PBEsol run on Sr5CaCd4 in P4/mmm finished: density of states within about 0.2 eV of the Fermi level = 0.788 states/eV per atom
v2-sregTM run on cubic O₃SrTa, +3% biaxial strain in the (110) plane finished: density of states within about 0.2 eV of the Fermi level = 0.244 states/eV per atom
TASK run on B₂Fe₃ in P4/mbm, at 1.5 GPa finished: density of states within about 0.2 eV of the Fermi level = 0.365 states/eV per atom, spin polarisation near the Fermi level = -36.00 %, largest spin moment on one atom = 2.673 μB
TM run on VMoN2 in P-6m2 finished: density of states within about 0.2 eV of the Fermi level = 0.479 states/eV per atom, mean Fermi velocity = 4.248 10⁵ m/s
r2SCAN run on AlCoNiCu in Pmmm finished: density of states within about 0.2 eV of the Fermi level = 0.655 states/eV per atom, mean Fermi velocity = 2.674 10⁵ m/s, spin polarisation near the Fermi level = -56.76 %, shear modulus (Hill average) = 72.06 GPa, Young's modulus (Hill average) = 189.1 GPa, largest spin moment on one atom = 1.200 μB
r2SCAN run on AgF₆Pt in R-3, +1% uniaxial strain along [1-100] finished: density of states within about 0.2 eV of the Fermi level = 1.013 states/eV per atom, energy relative to the unstrained cell = 0.009 meV/atom, uniaxial stress, positive in tension = 0.193 GPa
PBEsol run on Mn₄NiTa₅ in P4/mmm finished: density of states within about 0.2 eV of the Fermi level = 0.613 states/eV per atom
PBEsol run on Fe₃Mn in Pmma finished: density of states within about 0.2 eV of the Fermi level = 1.152 states/eV per atom, spin polarisation near the Fermi level = 47.09 %, largest spin moment on one atom = 2.212 μB
TM run on Cu₅Ni in P-3m1 finished: density of states within about 0.2 eV of the Fermi level = 0.441 states/eV per atom, spin polarisation near the Fermi level = -10.89 %, largest spin moment on one atom = 0.262 μB
HSE12 run on BaAgCuSb2 in P4/nmm finished: density of states within about 0.2 eV of the Fermi level = 0.266 states/eV per atom
r2SCAN run on CuIn₃ in Pm-3m finished: density of states within about 0.2 eV of the Fermi level = 0.440 states/eV per atom, mean Fermi velocity = 12.73 10⁵ m/s
LDA run on MoRu₂Ti in P4/mmm, -0.8% biaxial strain in the (100) plane (remark: doubtful: the average over energy may be far from the value at the Fermi level itself, and can even change the other way) finished: density of states within about 0.2 eV of the Fermi level = 0.772 states/eV per atom
TM run on Cu₃Pt in Pm-3m, -2% biaxial strain in the (110) plane finished: density of states within about 0.2 eV of the Fermi level = 0.457 states/eV per atom
HSE06 run on AsCa₂Pd₃ in R-3m finished: density of states within about 0.2 eV of the Fermi level = 0.374 states/eV per atom
rSCAN run on Al₆Cu in C2/m, at 15 GPa finished: density of states within about 0.2 eV of the Fermi level = 0.279 states/eV per atom
r2SCAN run on CCu₄SSr in P-6m2 finished: density of states within about 0.2 eV of the Fermi level = 0.211 states/eV per atom
LDA run on Ti₂U in Fd-3m finished: density of states within about 0.2 eV of the Fermi level = 2.103 states/eV per atom
r2SCAN+SOC run on V2WGe2 in P4/mbm finished: density of states within about 0.2 eV of the Fermi level = 0.781 states/eV per atom
PBEsol run on MnPdP in P-62m, spins parallel finished: density of states within about 0.2 eV of the Fermi level = 0.719 states/eV per atom, spin polarisation near the Fermi level = -18.36 %, largest spin moment on one atom = 2.818 μB
r2SCAN run on ZrCo5 in F-43m finished: density of states within about 0.2 eV of the Fermi level = 1.108 states/eV per atom, spin polarisation near the Fermi level = -62.45 %, shear modulus (Hill average) = 61.28 GPa, Young's modulus (Hill average) = 164.8 GPa, elastic constant C11 = 221.0 GPa, elastic constant C12 = 154.4 GPa
PBEsol run on AlTaTi₂ in P4/mmm finished: density of states within about 0.2 eV of the Fermi level = 1.037 states/eV per atom, mean Fermi velocity = 3.356 10⁵ m/s, shear modulus (Hill average) = 55.00 GPa, Young's modulus (Hill average) = 145.1 GPa, elastic constant C11 = 171.9 GPa, elastic constant C12 = 135.5 GPa
PBEsol run on MoN₄Ti₂Zr in R3m, -1.5% biaxial strain in the (0001) plane (remark: doubtful: the average over energy may be far from the value at the Fermi level itself, and can even change the other way) finished: density of states within about 0.2 eV of the Fermi level = 0.437 states/eV per atom
PBEsol run on Fe₂Mn in Fmmm, +1.6% biaxial strain in the (001) plane, other dimensions held finished: density of states within about 0.2 eV of the Fermi level = 1.194 states/eV per atom, mean Fermi velocity = 2.962 10⁵ m/s, spin polarisation near the Fermi level = 48.20 %, largest spin moment on one atom = 2.122 μB, energy relative to the unstrained cell = 9.269 meV/atom, mean in-plane stress, positive in tension = 8.306 GPa
PBEsol run on GeIr₃La₄ in Pmm2, at 3 GPa finished: density of states within about 0.2 eV of the Fermi level = 0.556 states/eV per atom
r2SCAN+SOC run on AgIn6Sn in P4/mmm finished: density of states within about 0.2 eV of the Fermi level = 0.397 states/eV per atom
optB88-vdW run on AlPb₃Pd₂ in Fmm2, on the lattice of Pd2InPb3 finished: density of states within about 0.2 eV of the Fermi level = 0.413 states/eV per atom
HSE06 run on MoNb₂Ni in Fm-3m, on the lattice of Nb2MoRu (remark: doubtful: the cells may be in different spin or electronic states, so their differences needn't come from the stated change) finished: density of states within about 0.2 eV of the Fermi level = 0.352 states/eV per atom, shear modulus (Hill average) = 66.24 GPa, Young's modulus (Hill average) = 178.0 GPa, elastic constant C11 = 274.2 GPa, elastic constant C12 = 147.1 GPa, elastic constant C44 = 68.08 GPa
PBEsol run on Hf₃In₅ in Pmmm finished: density of states within about 0.2 eV of the Fermi level = 0.486 states/eV per atom
PBEsol+SOC run on AsRu₃ in Pm-3n, on the lattice of Fe3As finished: density of states within about 0.2 eV of the Fermi level = 1.140 states/eV per atom
PBEsol run on BaIrO₆Pt in P312 finished: density of states within about 0.2 eV of the Fermi level = 0.713 states/eV per atom, spin polarisation near the Fermi level = 9.51 %, largest spin moment on one atom = 0.668 μB
LAK run on NbW4Mo5 in P4/mmm (remark: doubtful: the k-mesh, or the interpolation on it, may be too coarse) finished: density of states within about 0.2 eV of the Fermi level = 0.541 states/eV per atom
PBEsol run on Cu₅NiZn₂ in Pmmm finished: density of states within about 0.2 eV of the Fermi level = 0.369 states/eV per atom